First-principles data

Calculations on interstitial Sn in amorphous Ta2O5 (charge +2, mean over cells' lowest sites) with r²SCAN (remark: a learned potential made the glass) yield a Bader charge of Sn of 1.53 e and a total spin moment of the cell of 0.0 Bohr magnetons.

Calculations on an O atom (bonded to 2 In and 2 Zn; to 2 In and 1 Zn without the defect; 3.29 Å from the defect) at an O vacancy with one H 2.5 Å away (charge -1; as H on metal; the missing O was bonded to 3 In; the metals nearest to the vacant site are In at 1.9 Å, In at 2.2 Å, In at 2.4 Å, In at 2.5 Å and Ga at 3.6 Å) in a-InGaZnO (In:Ga:Zn = 5:1:6) with r²SCAN (remark: not checked against measurements; a learned potential made the glass; it may ionize in a larger cell; metals trap two of the electrons, and in HSE06 such forms are almost never as stable as charge +1; includes a lasting rearrangement of the glass; without the cell's charged background, about 0.2 eV higher per unit of positive charge; with the core hole its sign may differ) yield an initial-state O 1s core-level shift (CLS) from the mean O binding energy in the defect-free film of -0.31 eV and a ΔEB(O 1s, initial state) with respect to the same site in the defect-free cell of 0.02 eV.

With r²SCAN, we obtain for He hopping between interstitial positions in cubic HfN (#225) (at the highest saddle for diffusion in three dimensions, He next to 2 Hf and 2 N) (remark: rough, from a coarse k-mesh) an Ω_rel of 7.5 Å3.

Calculations on a Sr–Ta defect pair (Sr_Hf–Ta_Hf) in ordered Hf0.5Zr0.5O2 (#7) (polar orthorhombic phase, Hf and Zr in alternate (001) planes, charge 0, spin 1/2, about C1 symmetry, nucleus: Ta with 7 O at 1.85 to 2.28 Å, part of the defect, 3.74 Å from the atom with the most spin) with DD-PBE0 on HSE06 geometries (remark: this charge is never the stable one) yield a Voronoi spin population of the atom of 0.000 electrons.